## ScS [R-3m], Ti substituting for Sc, under +3% of biaxial strain in the (111) plane, 6.25% Ti
GGA-PBE results
density of states within about 0.4 eV of the Fermi level: 0.617 states/eV per atom

## orthorhombic Hf2NbN3 (hafnium niobium nitride) [#71]
GGA-PBE results
density of states within about 0.4 eV of the Fermi level: 0.320 states/eV per atom

## orthorhombic ordered W0.5Mo0.5C [#25], P_C defect (next to 4 Mo and 2 W), doped with 25% phosphorus
WC results
density of states within about 0.4 eV of the Fermi level: 0.215 states/eV per atom

## rhombohedral Hf2CN [#166]
DFT-LDA results
density of states within about 0.4 eV of the Fermi level: 0.220 states/eV per atom

## ScFeGe [P31m], Mo substituting for Fe, 1 in 9
GGA-PBE results
density of states within about 0.4 eV of the Fermi level: 0.918 states/eV per atom
spin polarisation near the Fermi level: -37.13 %
net spin moment of the cell: 15.65 μB
largest spin moment on one atom: 2.108 μB

## monoclinic Ti3VO8 (titanium vanadium oxide) [#12], neutral vanadium on the Ti site (site 1 of 2), 36-atom host supercell
GGA-PBE results
density of states within about 0.4 eV of the Fermi level: 0.315 states/eV per atom
spin polarisation near the Fermi level: 91.06 %
net spin moment of the cell: 4 μB
largest spin moment on one atom: 1.037 μB

## hexagonal TaWSe4 (tantalum tungsten selenide) [#187], Sb_Se defect (next to 3 W), substitution level 1/16
GGA-PBEsol results
remark: doubtful
density of states within about 0.4 eV of the Fermi level: 0.504 states/eV per atom

## Bi3Se4 (bismuth selenide), Te_Se defect (6-fold site) in a sheet, substitution level 1/16
GGA-PBE results
remark: doubtful
density of states within about 0.4 eV of the Fermi level: 0.335 states/eV per atom

## cubic Na-Pb compound NaPb3 [#221], In_Pb defect, doped with 16.7% indium
r²SCAN results
density of states within about 0.4 eV of the Fermi level: 0.428 states/eV per atom

## hexagonal TiMoAlC (titanium molybdenum aluminum carbide) [#187], neutral Al_Mo defect, 32-atom host supercell
GGA-PBE results
density of states within about 0.4 eV of the Fermi level: 0.460 states/eV per atom

## trigonal AlGa3N2P2 [#156], neutral Al_Ga defect (site 1 of 3), 32-atom supercell at +2.4% (0001) epitaxial strain
GGA-PBEsol results
density of states within about 0.4 eV of the Fermi level: 0.070 states/eV per atom

## δ-TiH2 [#225], Hf_Ti defect, substitution level 1/16
revTPSS results
density of states within about 0.4 eV of the Fermi level: 0.461 states/eV per atom

## tetragonal Re-Al compound Re2Al [#139], neutral v_Al defect, 27-atom host supercell
GGA-PBE results
density of states within about 0.4 eV of the Fermi level: 0.469 states/eV per atom

## ZrTi3Si8 [C222], neutral Si vacancy (site 1 of 3), 24-atom cell
DFT-LDA results
density of states within about 0.4 eV of the Fermi level: 0.497 states/eV per atom

## tetragonal Ca-Au-Pb compound Ca2Au2Pb [#127], Bi_Pb defect, substitution level 1/6
rSCAN results
density of states within about 0.4 eV of the Fermi level: 0.401 states/eV per atom

## orthorhombic ordered WGe0.75Si1.25 [#38], Sn_Ge defect (site 2 of 3), substitution level 1/6
optB88-vdW results
density of states within about 0.4 eV of the Fermi level: 0.194 states/eV per atom

## monoclinic Ti7NbN8 (titanium niobium nitride) [#12], neutral v_N defect (site 4 of 4), 32-atom host supercell
optB88-vdW results
density of states within about 0.4 eV of the Fermi level: 0.427 states/eV per atom

## orthorhombic Ta-W compound TaW6 [#69]
GGA-PBE results
remark: doubtful: the average over energy may be far from the value at the Fermi level itself, and can even change the other way
density of states within about 0.4 eV of the Fermi level: 0.455 states/eV per atom

## orthorhombic Nb2CN [#44], B_C defect, doped with 25% boron
GGA-PBEsol results
density of states within about 0.4 eV of the Fermi level: 0.585 states/eV per atom

## NaScHgCd [P4mm], neutral Na-on-Cd antisite, 32-atom cell
GGA-PBE results
density of states within about 0.4 eV of the Fermi level: 0.702 states/eV per atom

## Co [Fm-3m], Mn substituting for Co, 12.5% Mn
PW91 results
density of states within about 0.4 eV of the Fermi level: 1.489 states/eV per atom
spin polarisation near the Fermi level: -14.51 %
net spin moment of the cell: 11.67 μB
largest spin moment on one atom: 1.887 μB

## hexagonal NbMoSe4 (niobium molybdenum selenide) [#187], neutral v_Mo defect, 24-atom host supercell
SCAN results
density of states within about 0.4 eV of the Fermi level: 0.671 states/eV per atom

## gamma-CuTi-type TiAg, In_Ag defect, doped with 25% indium
GGA-PBE results
density of states within about 0.4 eV of the Fermi level: 0.695 states/eV per atom

## NbWMo2S8 [P1]
GGA-PBE results
remark: doubtful
density of states within about 0.4 eV of the Fermi level: 0.242 states/eV per atom